formula, symmetry, theory, result
Rb3SiF7, P4/mbm, r2SCAN, Rb 4p orbital occupancy per atom 6.0; centre of gravity of the occupied Rb 4p states with respect to the top of the valence band -7.76 eV; Si 3p orbital occupancy per atom 0.6; centre of gravity of the occupied Si 3p states with respect to the top of the valence band -5.18 eV; F 2p orbital occupancy per atom 5.7; centre of gravity of the occupied F 2p states with respect to the top of the valence band -2.74 eV
BiHfIrO₆, P3̄1c, r2SCAN, Ir 5d orbital occupancy per atom 6.4; Ir 5d-band center vs. EF (occupied states) -4.50 eV; O 2p orbital occupancy per atom 4.9; O 2p-band center vs. EF (occupied states) -3.99 eV
AuLa₂Pd₃Sn₄, P4̄m2, r2SCAN, Au 5d orbital occupancy per atom 9.6; Au 5d-band center vs. EF (occupied states) -5.03 eV; Sn 5s orbital occupancy per atom 1.4; Sn 5s-band center vs. EF (occupied states) -7.69 eV; Sn 5p orbital occupancy per atom 2.8; Sn 5p-band center vs. EF (occupied states) -2.92 eV
Cu₂H₂NaO₁₀Se₂, C2/m, r2SCAN, O 2p orbital occupancy per atom 4.9; centre of gravity of the occupied O 2p states with respect to the top of the valence band -3.50 eV
CeCuCd, P-62m, r2SCAN, Cd 4d orbital occupancy per atom 9.9; Cd 4d-band center vs. EF (occupied states) -8.95 eV
NiRh₂Sn₆, P2₁/c, r2SCAN, Sn 5p orbital occupancy per atom 2.5; Sn 5p-band center vs. EF (occupied states) -3.55 eV
Ba₆Ge₂NO, Fm3̄m, r2SCAN+rVV10, O 2p orbital occupancy per atom 5.3; O 2p-band center vs. EF (occupied states) -3.01 eV; N 2p orbital occupancy per atom 4.8; N 2p-band center vs. EF (occupied states) -0.93 eV
CaMgSi₂, Pnma, r2SCAN, Si 3p orbital occupancy per atom 3.7; Si 3p-band center vs. EF (occupied states) -3.34 eV
IrLa₄PS₂, P2/m, r2SCAN+rVV10, La 5d orbital occupancy per atom 2.0; La 5d-band center vs. EF (occupied states) -3.08 eV; La 4f orbital occupancy per atom 0.2; La 4f-band center vs. EF (occupied states) -2.50 eV; Ir 5d orbital occupancy per atom 8.0; Ir 5d-band center vs. EF (occupied states) -2.69 eV
LiO₄PbTl, Imma, r2SCAN, Pb 6p orbital occupancy per atom 0.9; centre of gravity of the occupied Pb 6p states with respect to the top of the valence band -3.08 eV; O 2p orbital occupancy per atom 4.9; centre of gravity of the occupied O 2p states with respect to the top of the valence band -1.85 eV
CeCsO₁₂P₄, P2₁, r2SCAN+U, P 3p orbital occupancy per atom 1.0; centre of gravity of the occupied P 3p states with respect to the top of the valence band -7.62 eV; O 2p orbital occupancy per atom 4.8; centre of gravity of the occupied O 2p states with respect to the top of the valence band -5.37 eV
Ba₄O₁₂Ta₃V, Im3̄m, r2SCAN+U, O 2p orbital occupancy per atom 5.0; O 2p-band center vs. EF (occupied states) -5.87 eV